EAM (force field) run on L12 Ag3Mg (space group Pm-3m) (remark: without LO-TO splitting) finished: maximum zone-center phonon frequency (no LO-TO splitting) = 274 cm^-1
rev-vdW-DF2 run on ZrNiCuAl (space group F-43m) (remark: without LO-TO splitting) finished: maximum zone-center phonon frequency (no LO-TO splitting) = 269 cm^-1
MACE-MPA-0 (machine-learned potential) run on Hg3Zn3S2Te4 (space group P3m1) (remark: without LO-TO splitting) finished: maximum zone-center phonon frequency (no LO-TO splitting) = 261 cm^-1
r2SCAN meta-GGA run on TiIrBi (space group F-43m) (remark: without LO-TO splitting) finished: maximum zone-center phonon frequency (no LO-TO splitting) = 204 cm^-1
PET-OMAD-S (machine-learned potential) run on FeB (space group P-6m2), +1.5% isotropic strain within the (11-20) plane (remark: without LO-TO splitting) finished: maximum zone-center phonon frequency (no LO-TO splitting) = 643 cm^-1
DFT (PBEsol) run on pyrite-type ZnO2, -3% isotropic strain within the (001) plane (remark: without LO-TO splitting) finished: maximum zone-center phonon frequency (no LO-TO splitting) = 886 cm^-1
DFT (PBEsol) run on Cs5H3F2 (space group C2/m), -2.4% isotropic strain within the (001) plane (remark: without LO-TO splitting) finished: maximum zone-center phonon frequency (no LO-TO splitting) = 696 cm^-1
DFT (PBEsol) run on In2Al4P3As3 (space group P3m1), -2% isotropic strain within the (0001) plane (remark: without LO-TO splitting) finished: maximum zone-center phonon frequency (no LO-TO splitting) = 456 cm^-1
DFT (PBEsol) run on In2B3N5 (space group I-4m2) (remark: without LO-TO splitting) finished: maximum zone-center phonon frequency (no LO-TO splitting) = 1020 cm^-1
r2SCAN meta-GGA run on Mg4RhCu (space group I422), +2.25% shear strain between [110] and [001] (remark: without LO-TO splitting) finished: maximum zone-center phonon frequency (no LO-TO splitting) = 290 cm^-1
r2SCAN meta-GGA run on LaGeNO2 (space group Imma) (remark: without LO-TO splitting) finished: maximum zone-center phonon frequency (no LO-TO splitting) = 788 cm^-1
r2SCAN meta-GGA run on weberite-type La3TaO7 (space group Cmcm), -1% uniaxial strain along [010] (remark: without LO-TO splitting) finished: maximum zone-center phonon frequency (no LO-TO splitting) = 841 cm^-1